{"compound": "(010)-oriented monoclinic ZrRb2Cl4Br2 surface", "space_group": "C2/m", "system": "14.5 Å film", "method": "optPBE-vdW", "remark": "doubtful: it includes the strain energy of another functional's geometry", "surface energy [J m-2]": 0.19}
{"compound": "rhombohedral Mo3As2P", "space_group": "R32", "method": "PBEsol", "formation energy [eV atom⁻¹]": -0.43}
{"compound": "(100)-oriented tetragonal GaAuMg2Sr surface", "space_group": "I4mm", "system": "6.6 Å film", "method": "HSE06", "work function φ [eV]": 3.23}
{"compound": "rhombohedral Sn2AsTe", "space_group": "R3m", "method": "PET-MAD-S 1.6 (machine-learned potential)", "elastic constant C11 [GPa]": 62.84, "elastic constant C12 [GPa]": 23.31, "elastic constant C13 [GPa]": 12.58, "elastic constant C33 [GPa]": 30.48, "elastic constant C44 [GPa]": -1.14}
{"compound": "(001)-oriented monoclinic AuPd2 surface", "space_group": "C2/c", "system": "4.6 Å film", "method": "OFR2", "remark": "doubtful: it includes the strain energy of another functional's geometry", "surface energy [J m-2]": 1.34}
{"compound": "tetragonal Bi2Hg4KAs", "space_group": "P4/mmm", "method": "HSE06", "computed energy gap [eV]": 0.00}
{"compound": "Ba2SiTe4", "space_group": "P21/m", "system": "La substituting for Ba (site 2 of 2), 1 in 8", "method": "vdW-DF", "remark": "doubtful: it includes the strain energy of another functional's geometry", "ΔE_sub [eV]": 1.30}
{"compound": "trigonal Sc4C2F3", "space_group": "P-3m1", "method": "r²SCAN", "electronic density of states near the Fermi level (within about 0.2 eV) [states/eV per atom]": 0.299}
{"compound": "Ba2PdCuP2", "space_group": "P-6m2", "system": "neutral Pd vacancy, 24-atom cell", "method": "r²SCAN", "average outward relaxation of the first-neighbor shell around the defect [Å]": 0.155, "maximum change in position of a host atom [Å]": 0.155}
{"compound": "rhombohedral GaIn8Mg6", "space_group": "R-3", "method": "PBEsol", "a-axis lattice constant [Å]": 8.187, "lattice parameter c [Å]": 18.23}
{"compound": "CdSiP2", "space_group": "I-42d", "system": "Cu substituting for Si, 1 in 10", "method": "r²SCAN", "remark": "doubtful: the moment doesn't fit the electron count, so bands are partly filled on this k-mesh", "computed largest spacing between adjacent energy levels near the Fermi level [eV]": 1.310, "computed E_LUMO − E_HOMO [eV]": 0.000, "lab value": "undoped CdSiP2 (I-42d): band gap = 2.2 eV"}
{"compound": "TeSe", "space_group": "P212121", "system": "(001) surface, 11.2 Å film", "method": "HSE06", "remark": "doubtful: this k-mesh is coarse for a metal", "valence band maximum below the vacuum level [eV]": 5.01}
{"compound": "monoclinic Ta5S8", "space_group": "C2/m", "system": "isolated sheet, 1 layer", "method": "r2SCAN+D3(BJ)", "electronic density of states near the Fermi level (within about 0.2 eV) [states/eV per atom]": 0.263}
{"compound": "Zr4NiSn", "space_group": "P4/mcc", "system": "neutral Sn vacancy, 24-atom cell, from the pure elements", "method": "HSE06", "remark": "doubtful: it includes the strain energy of another functional's geometry", "defect formation energy [eV]": 2.30}
{"compound": "tetragonal Ni3Pt4Fe", "space_group": "I4/mmm", "method": "r²SCAN", "formation energy [eV atom⁻¹]": -0.22}
{"compound": "Sn2CdO2Br2", "system": "N_O in a sheet, 16.7% N", "method": "HSE06", "remark": "doubtful", "electron affinity (EA) [eV]": 5.26}